Task: estimate the r2SCAN+rVV10 result for MoO2Cl2 adsorbed on a full inhibitor layer of acetic acid (bound by AcOH + OH* → C2H3O2* + H2O; 6.7 per nm²), less one molecule per cell, on a-HfO2 slab with 6.7 surface OH per nm² (1.19 nm² surface unit cell) (remark: a state may have taken a lower form of the layer; one patch of a glass that a learned potential made; the reference layer relaxed to a lower form).
Answer: shortest distance from the molecule's Cl to the surface's H 2.27 Å, shortest distance from the molecule's Mo to an inhibitor's O 2.13 Å, height of the precursor's Mo above the undisturbed layer's top heavy atom 0.2 Å and net Bader charge of the adsorbed molecule -0.11 e

Q: What does rev-vdW-DF2//r2SCAN+rVV10 give for the reaction Mo(CO)2(NO)* + H2 → Mo(CO)(NO)(H2)* + CO on TiN(111), with a full layer of O in the places of the next N, and H on one O in three, carrying the product of O-H* + Mo(MeCp)(CO)2(NO) → O-Mo(CO)2(NO)* + MeCpH (0.93 nm² cell) (remark: not checked against measurements; a higher saddle may lie on the way)?
A: The activation barrier (from the adsorbed state) is 1.60 eV and the transition-state energy (relative to the separated reactants) is 1.49 eV.

Q: What does HSE06-D3(BJ)//r2SCAN+rVV10 give for bis(N,N'-diisopropylacetamidinato)manganese adsorbed on a full inhibitor layer of (dimethylamino)trimethylsilane (bound by SiMe3(NMe2) + H* → SiC3H9* + C2H7N; 2.8 per nm²) on amorphous SiO2 with 4.1 OH per nm² (1.45 nm² cell) (remark: not checked against measurements; one patch of a glass that a learned potential made; the slab has a lower form)?
A: The molecular adsorption energy (negative if bound) is -0.93 eV.